First-principles data

Within r2SCAN on HSE06 geometries, As on Si's site next to P on Si's site in α-quartz SiO2 (P3221) (charge -1, spin 1/2, about C1 symmetry, nucleus: O with 2 Si at 1.61 to 1.64 Å, 3.19 Å from the atom with the most spin) (remark: this charge is never the stable one; in a test radical the isotropic part was over 25% off the all-electron value) is found to have an isotropic ¹⁷O hyperfine coupling a of -11.3 MHz and an axial ¹⁷O hyperfine coupling b (A∥ = a + 2b) of -3.92 MHz. Within PBEsol on HSE06 geometries, an oxygen vacancy defect in monoclinic hafnium(IV) oxide (charge +1, spin 1/2, on the O site with 3 Hf at a mean 2.08 Å, about C1 symmetry, nucleus: O with 4 Hf at 2.11 to 2.31 Å, 4.41 Å from the atom with the most spin) is found to have an isotropic ¹⁷O hyperfine coupling a of -11.2 MHz, an axial ¹⁷O hyperfine coupling b (A∥ = a + 2b) of -3.92 MHz, a quadrupole coupling eQVzz/h of ¹⁷O of -0.72 MHz and a net spin on the atom (in its Voronoi cell) of 0.064 electrons.